First-principles data

PBEsol gives a 4-atom Ag cluster on bare Si(100), with buckled dimers (p(2×2)) (lowest form found, unreacted with the surface) (remark: the same calculation in r2SCAN+rVV10 missed its lab check) a formation energy per atom with respect to bulk metal of 0.22 eV, a mean adsorption energy per atom relative to free atoms (positive = exothermic) of 2.87 eV and a fragmentation energy into adsorbed clusters of 2 and 2 atoms of 0.66 eV.
CCSD(T)//ωB97X-D3(BJ) predicts that the electron-impact fragmentation of SiFClI gas into the cation SiFI⁺ and the atomic anion Cl⁻ (remark: not checked against measurements) has a thermodynamic energy threshold E_thr at 0 K of 8.70 eV.
r²SCAN-D4//PBE0-D3(BJ) gives the gas-phase reaction Al(OtBu)3 → Al(OtBu)2 + OtBu (remark: not checked against measurements) a BDE at 298 K of 462.5 kJ mol⁻¹.
a mean-field microkinetic model on r²SCAN+rVV10//rev-vdW-DF2 (worse than guessing on published processes) gives thermal Mo ALD on Mo(110) using sequential pulses of CpMo(CO)2(allyl), O3 and H2 (doses: 10 Pa for 2 s then 100 Pa for 10 s then 100 Pa for 10 s, with 5 s purges) (remark: this model missed its lab check; the precursor already loosens a ligand as it lands; the model has no sink for the precursor's carbon, so any that stays limits growth; saturation is unsure, as dense layers rebuild the surface; no growth of Mo, with solid MoO2 favoured; that may be false, as this functional puts deposition too far uphill) a net per-cycle Mo growth at 100 °C of 0.00 atoms/nm².
transition-state theory on RPBE with r²SCAN+rVV10's prefactor predicts that a single Cu adatom on one layer of pseudomorphic Ru on Ir(111) (remark: not checked against measurements; the added element's arrangement is assumed) has a per-path rate constant for hopping in the lowest-barrier direction at 25 °C of 3.1e+10 s⁻¹ and a per-path rate constant for hopping in the lowest-barrier direction at 100 °C of 7.3e+10 s⁻¹.
HSE06 gives the In vacancy paired with Sn at the In position (V_In–Sn_In) in monoclinic InGaZnO4 (IGZO) (space group P2/m) (Ga and Zn ordered in rows, charge -1, spin 1/2, on the In site with 6 O at a mean 2.19 Å and the In site with 6 O at a mean 2.19 Å, about C1 symmetry, nucleus: Sn with 6 O at 1.98 to 2.19 Å, part of the defect, 5.31 Å from the atom with the most spin) a N↑ − N↓ in the atom's Voronoi cell of 0.000 electrons.
PBEsol predicts that P21/c-phase ZrO2 with 3.12% of the cation sites taken by La and 1.56% of the anion sites taken by F (relaxed lattice parameters and positions (zero stress), one Zr31LaO63F SQS, no configurational averaging) (remark: not checked against measurements) has an energy difference from the polar Pca2_1 phase, E − E(Pca2_1) of -44.9 meV per formula unit.
RPBE//rev-vdW-DF2 predicts that the (201) surface plane of cubic CoSi (cobalt monosilicide) (space group P213) (outer planes as cut: Si/Co/Co/Co at depths of 0.0/0.2/0.3/0.8 Å) (remark: not checked against measurements) has an E_surf (at mid-range chemical potentials) of 2.4 J/m2.
HSE06 gives LuAl (space group Pbcm) (r2SCAN structure, axes c < a < b) a ρλ along the a axis at constant λ of 34.2 ×10⁻¹⁶ Ω m², a resistivity–mean free path product for transport along b, constant-λ approximation of 29.4 ×10⁻¹⁶ Ω m², a product of bulk resistivity and electron mean free path for current along c, with constant mean free path of 16.7 ×10⁻¹⁶ Ω m² and a ρλ (constant λ, from direction-averaged σ) of 24.4 ×10⁻¹⁶ Ω m².
r2SCAN gives Ni at an interstitial site (Ni_i) in tetragonal barium titanate (remark: the perfect host is probably unstable at 0 K) a Bader charge on Ni for defect charge state q = +4 of 1.26 e, a Bader charge on Ni for defect charge state q = +3 of 1.20 e and a Bader charge on Ni for defect charge state q = +2 of 0.96 e.
r²SCAN+rVV10//rev-vdW-DF2 predicts that the reaction CHC* → CH* + C* on Si-terminated TaSi2(10-12) (remark: not checked against measurements; the surface itself rearranges) has a ΔrE for separately adsorbed species of 0.47 eV.
PBE0-D3(BJ) gives gaseous PtF2 (remark: spin-orbit coupling is treated only roughly) a d(Pt-F), centre to ligand of 1.821 Å, a q(Pt) of the central atom, IAO of 0.96 e and a q_Bader(Pt), central atom of 1.06 e.
ωB97X-D3(BJ) predicts that gaseous SiF2BrI⁺ (doublet, cation of: bromodifluoroiodosilane) has an unpaired spin population on bromine from Hirshfeld analysis of 0.23 and an unpaired spin population on iodine from Hirshfeld analysis of 0.76.
PBEsol ΔSCF on r²SCAN+rVV10 geometries predicts that a C atom (bonded to 2 H and 2 C; one of 2 alike) of intact adsorbed BuNH2 on clean TiN(100) surface (surface concentration Γ = 0.86 nm⁻²) (remark: its lab check passed, but had no case like this; the hole is probably overscreened in this small cell) has a C 1s core-level binding energy (CLBE, Fermi-level reference, aligned to one measured peak) of 286.39 eV.
rev-vdW-DF2 predicts that cyclo[C(CH2CH3)(SiCl2)CHCHCHCH] adsorbed on Ni/Si-terminated NiSi(111) (remark: this method missed its lab check) has a formation energy relative to CH4(g), SiH4(g), HCl(g) and H2(g) of 3.18 eV.
G₀W₀@r²SCAN + r²SCAN relaxation energies predicts that Mo at an interstitial site (Mo_i) in hexagonal lanthanum oxide (remark: a lower state may be missing; less sure for a partly filled d or f shell; r2SCAN misplaces the host's 4f levels; a charge may not be stable; the host's gap may be too narrow; not converged with the cell's size; not checked against measurements) has a (1+/2+) level relative to the valence band maximum of 3.16 eV.
r²SCAN+rVV10 gives a bilayer of WSSe (S-W-Se from the bottom) in AbA BaB stacking (sites lettered from the bottom, anions in capitals) (remark: not checked against measurements) a change in electrostatic potential from the bottom vacuum to the top vacuum of 1368.5 mV and a transferred electron density Δn (bottom layer → top layer) of 1.96 ×10¹² cm⁻².
r²SCAN+rVV10 gives a freestanding (100)-oriented tetragonal HfO2 (P42/nmc) thin film with a thickness of 8 cation layers (Miller indices refer to a 3.6 × 3.6 × 5.2 Å cell, 2×1 supercell, clean surfaces) (remark: not checked against measurements; the film left that phase as it relaxed, and what it became depends on the search) an average Bader charge per cation in cation layer 1 from each surface, both sides averaged of 2.60 e, an average Bader charge per cation in cation layer 2 from each surface, both sides averaged of 2.63 e, an average Bader charge per cation in cation layer 3 from each surface, both sides averaged of 2.64 e and an average Bader charge per cation in cation layer 4 from each surface, both sides averaged of 2.65 e.
r²SCAN with HSE06 band edges gives Cr on Ti's site in anatase TiO2 (space group I41/amd) (remark: such peaks were too low in GaN; this method missed its lab check on levels) a luminescence peak if a centre of charge +1 captures an electron radiatively of 1.32 eV.
PBE0-D3(BJ)//ωB97X-D3(BJ) predicts that the gas-phase reaction Al(CH3CH(CH3)O)(CH3)2 + Si(OH)(CH3)(OSiH3)2 → Al(OSi(CH3)(OSiH3)2)(CH3CH(CH3)O)(CH3) + CH4 (second reactant: a molecular model of a silanol beside a methyl; surface modeled: a low-k organosilicate) (remark: not checked against measurements) has a H(TS) − H(separated reactants) at 298 K on the singlet (S = 0) surface of -49.6 kJ mol⁻¹.
one-shot HSE06 on r²SCAN+rVV10 orbitals and geometries gives bulk cubic (Fm-3m) ZrO2 (remark: not checked against measurements) an energy above the bulk monoclinic (P21/c) polymorph of 174.4 meV per cation.
HSE06 predicts that Y at the Be position (Y_Be) in wurtzite beryllium oxide (remark: the carriers may be the host's own; this method missed its lab check on levels) has a ZPL energy for hole capture by the 0 charge state of 7.66 eV, a structural relaxation energy after a defect of charge 0 captures a hole of 1.05 eV, a mean phonon energy ħω for hole capture at q = 0 of 105 meV, a lower bound on the HR factor for hole capture at charge 0 of 10.0, a classical hole capture barrier (q = 0) of 10.39 eV and a peak emission energy Eem for hole capture at charge 0 (if radiative) of 6.61 eV.
PBEsol predicts that polar orthorhombic (Pca21) HfO2 with Ca on 3.12% of the cation sites and compensating vacancies on 1.56% of the O sites (zero stress, single Hf31CaO63 SQS cell, homogeneous polarization switching with polar and spacer layers interchanged) (remark: the same calculation in r2SCAN+rVV10 missed its lab check; another path to the same state is lower; real films switch at far lower fields) has an ideal coercive field from the steepest point of the switching energy profile, forward of 17.4 MV/cm and a backward intrinsic coercive field (maximum-slope estimate from the switching path) of 15.4 MV/cm.
transition-state theory on rev-vdW-DF2//r²SCAN+rVV10 gives the reaction N-[C6H12BO2]* + MoO2Cl2 → N-MoOCl2(O[C6H12BO2])* at a full inhibitor layer of pinacolborane (bound by HBpin + H* → BC6H12O2* + H2; 1.7 per nm²), less one molecule per cell, on amorphous Si3N4 surface with 4.3 NH2 nm⁻² and 4.3 NH nm⁻² (in-plane cell area 1.16 nm², pressure of the gas 10 Pa) (remark: not checked against measurements; its edge-sharing tetrahedra may be unusually reactive; one patch of a glass that a learned potential made; the product can fall back, so it assumes a further step that takes 1 s; the slab has a lower form; with estimated vibrations) a common logarithm of the net per-site reaction rate in s⁻¹ at 250 °C, competition from other reactions ignored of -8.9, a common logarithm of the net per-site reaction rate in s⁻¹ at 400 °C, competition from other reactions ignored of -7.0 and a common logarithm of the net per-site reaction rate in s⁻¹ at 550 °C, competition from other reactions ignored of -7.5.